Computed values

At the HSE06 with spin–orbit coupling level, ZrGeTeSe3 [Cmc21] shows an intrinsic Saa(600 K) of -388 μV/K, an intrinsic Saa(900 K) of -258 μV/K, an intrinsic Seebeck coefficient along the b axis at 600 K of 233 μV/K, an intrinsic Seebeck coefficient along the b axis at 900 K of 206 μV/K, an intrinsic Seebeck coefficient along the c axis at 600 K of 250 μV/K and an intrinsic Seebeck coefficient along the c axis at 900 K of 200 μV/K.
According to r2SCAN with spin–orbit coupling, BaCu2SiTe4 [I222, #23] (remark: The undoped crystal's own electrons and holes change the coefficient by 10 μV/K or more up to 10¹⁹ per cm³ at 300 K, up to 10¹⁹ at 600 K and up to 10²⁰ at 900 K, and the second set's often at heavier doping and lower temperature too. Those values, of which some even have their sign reversed, hang on the gap, and on giving electrons and holes the same relaxation time. r2SCAN usually makes a gap too narrow. HSE06 gives these bands a gap of 0.59 eV) has an intrinsic Seebeck coefficient along the c axis at room temperature of -76 μV/K, an intrinsic Seebeck coefficient along the c axis at 600 K of -60 μV/K and an intrinsic Seebeck coefficient along the c axis at 900 K of -59 μV/K.
According to HSE06 with spin–orbit coupling, SnSiP3 [Pnma, #62] has an intrinsic Saa(300 K) of 6 μV/K, an intrinsic Saa(600 K) of 10 μV/K, an intrinsic Saa(900 K) of 13 μV/K, an intrinsic Seebeck coefficient along the b axis at room temperature of -3 μV/K, an intrinsic Seebeck coefficient along the b axis at 600 K of -6 μV/K and an intrinsic Seebeck coefficient along the b axis at 900 K of -10 μV/K.
According to r2SCAN with spin–orbit coupling, Ba3Al3P5 [R-3c, #167] has an intrinsic Saa(900 K) of 345 μV/K and an intrinsic Seebeck coefficient along the c axis at 900 K of -356 μV/K.